{"formula": "O_i near the a-Al2O3/a-In3GaZn2O8 interface", "case": "in amorphous Al2O3, 5.0 Å away from interface 2, relaxed coordination 2 × Al + 1 × O in charge state 0 and 3 × Al in charge state -2", "xc": "r²SCAN", "remark": "one site in one model; shallow levels aren't counted; its depth differs with its charge", "stable charge with the Fermi level at the VBM of amorphous In3GaZn2O8 [e]": 0.00, "stable charge with the Fermi level at the CBM of amorphous In3GaZn2O8 [e]": -2}